Calculated properties

Q: What does SevenNet-0 (machine-learned potential) give for KGeO2H (space group Cmcm)?
A: The lowest zone-centre optic mode frequency (negative when imaginary) is 37.00 cm-1.

Task: estimate the r²SCAN result for BiIn2LaTeS3 (space group Pm).
Answer: cell volume per atom 30.3 Å³ per atom

Q: What does DFT-LDA give for AgSeF6 (space group Fm-3m)?
A: The calculated E_gap is 0.00 eV.

Q: What does HSE give for SrPd2Al3 (space group P6/mmm) (on the lattice of SrCu2Al3)?
A: The calculated E_gap is 0.00 eV.

Task: estimate the GGA-PBEsol result for In6P5N (space group C222).
Answer: E_f -0.12 eV per atom

Q: What does PET-OMat-S (machine-learned potential) give for In2ScYN4 (space group R3m) (-3% uniaxial strain along [0001])?
A: The ΔE vs. the undeformed cell is 10.20 meV/atom and the uniaxial stress (tension positive) is -8.162 GPa.

Q: What does optPBE-vdW give for Al2ZnHf3 (space group P4/mmm)?
A: The density of states N(E) averaged over approximately E_F ± 0.2 eV is 0.819 states/eV per atom.

Q: What does GW (G0W0@PBEsol) give for AlInAg2Te2Se2 (space group P1)?
A: The calculated E_gap is 1.24 eV.

Q: What does MACE-MPA-0 (machine-learned potential) give for Si2Ge3C (space group Imm2) (+2.25% shear strain between [010] and [100])?
A: The lowest zone-centre optic mode frequency (negative when imaginary) is 100.7 cm-1.

Q: What does PBEsol+SOC give for Ba2AuAs (space group Fm-3m) (remark: doubtful: it includes the strain energy of another functional's geometry)?
A: The E_f is -0.92 eV per atom.

Q: What does r²SCAN give for PtW4 (space group R-3m)?
A: The density of states N(E) averaged over approximately E_F ± 0.2 eV is 0.887 states/eV per atom, the directionally averaged bare plasma frequency is 4.643 eV, the ab-plane unscreened plasma frequency is 4.156 eV, the intraband plasma frequency ω_p (E ∥ c) is 5.489 eV, the direction-averaged ρλ is 10.62 10⁻¹⁶ Ω m² and the product of resistivity and electron mean free path in the ab plane is 13.29 10⁻¹⁶ Ω m².

Task: estimate the GGA-PBEsol result for Ti3La4O12 (space group R-3) (remark: without LO-TO splitting).
Answer: highest Γ-point phonon frequency 747 cm-1